Formula; Symmetry; Case; Method; Remark; Result
VZnGa2; I-4m2, tetragonal; -; PET-MAD-S 1.6 (machine-learned potential); -; average volume per atom 14.1 A^3/atom
Ba2Pt2Pd2P3; I-4m2, tetragonal; -; PET-MAD-S 1.6 (machine-learned potential); -; bulk modulus K 103 GPa
Sc2HfNiCu2Al3; Amm2; +1.2% biaxial strain in the (001) plane; PBEsol; -; "near-Fermi-level density of states (DOS, window half-width ≈ 0.2 eV) 0.595 states/eV per atom; E_strained − E_unstrained 2.629 meV atom⁻¹; half-trace of the in-plane stress tensor (compression negative) 2.181 GPa"
Ti3Cu; Pm-3m, cubic; -; PBEsol; -; E_f 0.01 eV atom⁻¹
Mg2SnCdSe4; C2/m, monoclinic; (010) in-plane biaxial strain of -0.75%; PBEsol; -; average volume per atom 22.2 A^3/atom
HfZr2Cu; P4/mmm, tetragonal; -; WC; doubtful; mean magnitude of the group velocity on the Fermi surface 2.933 10⁵ m/s
CoRhNi10; I4/mmm, tetragonal; -; r²SCAN; -; "near-Fermi-level density of states (DOS, window half-width ≈ 0.4 eV) 1.067 states/eV per atom; DOS spin polarization near E_F -74.14 %; highest spin moment of any atom 2.117 μB"
Sc3HfCd4; P4/mmm, tetragonal; constrained to the Sc3HfZn4 lattice; HSE03+SOC; -; calculated bandgap 0.00 eV
AuSn4P2; C2/m, monoclinic; -; SevenNet-0 (machine-learned potential); -; average volume per atom 24.8 A^3/atom
SbGaO2Se; P4mm, tetragonal; (001) in-plane biaxial strain of +1.5%; MS2; doubtful: the pseudopotential, basis or grid may have caused an error; average volume per atom 16.5 A^3/atom
CsKTl2Se4; I422, tetragonal; 33% unlike-species pairs, I422 ordering; r²SCAN; -; average volume per atom 32.3 A^3/atom
YLuH2O2S2; Pm; -1.2% biaxial strain in the (001) plane; r²SCAN; -; calculated bandgap 2.99 eV
Ag3CrF7; Cm; -; r²SCAN; -; net magnetization 0.18 μ_B/atom
In4Te2SeS; R3m, rhombohedral; -; PET-OMAD-S+D3(BJ) (machine-learned potential); -; average volume per atom 29.2 A^3/atom
MgPb3SnS5; R3m; -; MACE-MPA-0 (machine-learned potential); -; bulk modulus K 53 GPa
TiCoGe; P-62m, hexagonal; at a pressure of 2.5 GPa; MS2; -; "near-Fermi-level density of states (DOS, window half-width ≈ 0.2 eV) 0.507 states/eV per atom; DOS spin polarization near E_F 3.14 %; highest spin moment of any atom 0.881 μB"
Zn3S2Te; P63mc, hexagonal; -; r²SCAN; -; average volume per atom 22.5 A^3/atom
MoTiSSe3; Pm; on the lattice of HfTiSSe3; rev-vdW-DF2; -; net magnetization 0.09 μ_B/atom
Zr3Ta2AlC2; P3m1; -; PET-OMat-S (machine-learned potential); -; "Hill-averaged shear modulus G_H 49.13 GPa; Hill Young's modulus E_H 131.4 GPa; elastic modulus C11 223.4 GPa; elastic modulus C12 110.5 GPa; elastic modulus C13 79.54 GPa; elastic modulus C33 227.0 GPa"
MoRu2Al6; Fmmm; -; r²SCAN; -; E_f -0.52 eV atom⁻¹
MgCd3STe3; R3m, rhombohedral; -; LDA; -; average volume per atom 30.8 A^3/atom
PtAuAg10; Cm, monoclinic; uniaxially strained by +1.6% along [010]; PBEsol; -; "near-Fermi-level density of states (DOS, window half-width ≈ 0.4 eV) 0.296 states/eV per atom; E_strained − E_unstrained 2.122 meV atom⁻¹; uniaxial stress σ (positive in tension) 2.380 GPa"
MoWCo3; Cc, monoclinic; -; EAM (force field); without LO-TO splitting; highest phonon wavenumber at q = 0 (without LO–TO splitting) 361 cm⁻¹
ZnCuAl4O8; F-43m, cubic; -; r²SCAN; -; net magnetization 0.07 μ_B/atom